{"formula": "PbBi₂CdO₆", "sg": "R3̄, no. 148", "xc": "vdW-DF3-opt2", "total magnetic moment per atom [Bohr magnetons per atom]": 0.0}
{"formula": "Pr₃CBr₅", "sg": "P1̄, no. 2", "xc": "HSE06", "remark": "4f levels left out", "theoretical energy gap [eV]": 0.9}
{"formula": "Nb3Te4", "sg": "P63/m", "xc": "r²SCAN+rVV10", "charge-current spin polarization P_j (majority spin positive) [%]": 0.0, "rms Fermi velocity [10⁵ m/s]": 2.19, "ħω_p (minimum over directions) [eV]": 0.50, "resistivity scaling figure of merit ρ_0 × λ [10⁻¹⁶ Ω m²]": 48.8, "best-axis resistivity scaling figure of merit ρ_0 × λ [10⁻¹⁶ Ω m²]": 17.9, "ρλ along the worst axis [10⁻¹⁶ Ω m²]": 352.1}
{"formula": "LiFeAlGe", "sg": "F-43m", "xc": "a learned potential, on a structure that the potential relaxed and DFT didn't", "MLIP-relaxed volume (no DFT relaxation) [Å3/atom]": 12.56, "formation energy from a machine-learning potential on its own relaxed structure without DFT relaxation [eV atom⁻¹]": -0.125, "machine-learned force field energy above the hull of competing phases (MLFF-optimised geometry, not optimised by DFT) [meV/atom]": 156}
{"formula": "SrRhIrAs₂", "sg": "I4̄m2, no. 119", "xc": "r2SCAN", "volume [Å3/atom]": 20}
{"formula": "yttrium selenide fluoride (YSeF)", "sg": "Pmmn, no. 59", "xc": "r²SCAN, of the electrons alone", "birefringence δ": 0.645, "n": 2.054}
{"formula": "Li2RhSn", "sg": "F-43m", "xc": "anisotropic Eliashberg theory in PBEsol", "anisotropic Eliashberg T_c [K]": 0.1}
{"formula": "TiV3C2As2", "sg": "P3m1", "xc": "r2SCAN", "D_calc [g/cm^3]": 6.42, "energy relative to competing phases [meV/atom]": 0, "cohesion energy [eV atom⁻¹]": 5.69, "N(E_F) [per eV per atom]": 0.32}
{"formula": "BaIn₄I₆", "sg": "C2/m, no. 12", "xc": "r²SCAN+rVV10", "theoretical energy gap [eV]": 1.9}
{"formula": "Cs2TiBr6", "sg": "Fm-3m", "xc": "r²SCAN+rVV10", "mean refractive index change per unit pressure [10⁻³ per GPa]": 74.20, "maximum stress-optic constant C [per TPa]": 41.26, "highest AO figure of merit for longitudinal acoustic waves [10⁻¹⁵ s³/kg]": 161.73, "maximum Brillouin figure of merit n⁷p²/(ρv) [10⁻⁹ m² s/kg]": 805}
{"formula": "Sr₂CoH₆I", "sg": "R3m, no. 160", "xc": "r²SCAN+rVV10", "E_f [eV atom⁻¹]": -0.8}
{"formula": "Na2CaSbH", "sg": "P4/mmm", "xc": "HSE06", "theoretical E_g (direct) [eV]": 2.12, "bandgap calculated with spin–orbit coupling (SOC) [eV]": 0.97}